At the r2SCAN on r2SCAN+rVV10 geometries level, intact adsorbed SiMe3(OH) on amorphous HfO2 surface at a coverage of 6.7 OH per nm² (surface coverage 0.84 nm⁻²) (remark: one small patch, and a learned potential made the glass) shows a vacuum level with the adsorbate relative to that of the adsorbate-free surface of -0.33 eV.